Computed values

| Formula | Symmetry | Case | Method | Remark | Result |
|---|---|---|---|---|---|
| Pb2HfTiO6 | P4/mmm | - | PBEsol | - | computed band gap 1.58 eV |
| ScGe2SbTe5 | P3m1 | +2% biaxial strain in the (0001) plane | rev-vdW-DF2 | - | computed band gap 0.35 eV |
| BiSbSe3 | - | isolated sheet | MACE-MPA-0+D3(BJ) (machine-learned potential) | without LO-TO splitting | top optical phonon 222 cm-1 |
| AlBNP | P3m1, trigonal | -1% (0001) biaxial strain | r²SCAN | - | volume 11.3 Å³/atom |
| Co3NiSi8 | R-3m, rhombohedral | at 20 GPa | PET-OMAD-S (machine-learned potential) | - | volume 11.4 Å³/atom |
| B5P3N2 | R3m, rhombohedral | - | r²SCAN | - | volume 9.4 Å³/atom |
| SrCaVO4 | I4mm, tetragonal | - | HSE06 | - | computed band gap 0.00 eV |
| LuYO3 | P3m1, trigonal | - | PBEsol | - | computed smallest direct gap 4.177 eV |
| rhombohedral elemental antimony | R-3m, rhombohedral | ε_[0001] = -1.2%, uniaxial | PBEsol | doubtful: the k-mesh, or the interpolation on it, may be too coarse | density of states within about 0.2 eV of the Fermi level 0.074 states/eV per atom |
| YGe2SbTe5 | P3m1, trigonal | (0001) in-plane biaxial strain of +1.5%, no out-of-plane cell relaxation | HSE06@PBE | - | computed band gap 0.77 eV |
| rock-salt aluminium nitride | - | -1.5% (110) biaxial strain | r²SCAN | - | lowest optical phonon at the zone centre (negative if imaginary) 473.5 cm⁻¹ |
| SrCaFeBiO6 | F-43m, cubic | in the BaCaFeBiO6 lattice | PBEsol | doubtful | density of states within about 0.2 eV of the Fermi level 0.233 states/eV per atom; spin polarisation near the Fermi level -80.39 % |